First-principles data

formula, space group, functional, average volume per atom [Å^3/atom]
copper(II) tantalate, "C2/m, #12", r2SCAN+U, 12
SrCaO2, "P4/mmm, #123", r2SCAN meta-GGA, 16
Hf6O2N, "P-31m, #162", r2SCAN meta-GGA, 15
BiMnO3, Cc, r2SCAN+U, 12
Ba12PdAu6, "R-3, #148", r2SCAN meta-GGA, 44
CaNiCo2O6, "Cmcm, #63", r2SCAN meta-GGA, 11
PbCoSiO4, P63, r2SCAN+U, 15
Ta2H3, "Fdd2, #43", r2SCAN meta-GGA, 9
antiperovskite Mg3PN, -, r2SCAN meta-GGA, 14
dihafnium selenide, "P63/mmc, #194", r2SCAN meta-GGA, 21
Co2H, P-3m1, r2SCAN meta-GGA, 8
TlNdO3, "R-3, #148", HSE06+D3, 15
MgNb2O4, "Pbcn, #60", r2SCAN meta-GGA, 11
zinc hexafluorogermanate, "R-3, #148", r2SCAN meta-GGA, 12
Ni11Ge2O16, "P-1, #2", r2SCAN+U, 10
CuBe4, I4/m, r2SCAN meta-GGA, 9
Ru2TiGe, "P63/mmc, #194", r2SCAN+rVV10, 15
Be3I4Br2, Pna21, HSE06+D3, 28
Ca6CBi2, "Fm-3m, #225", r2SCAN meta-GGA, 29
Hf4AsN4Br2, "R3m, #160", r2SCAN+D4, 17
KLaIn4I8, "I-4, #82", r2SCAN+rVV10, 39
chalcopyrite BeCN2, -, r2SCAN meta-GGA, 6
TbCu2Al, "Fm-3m, #225", r2SCAN meta-GGA, 17
wurtzite beryllium telluride, -, r2SCAN+rVV10, 23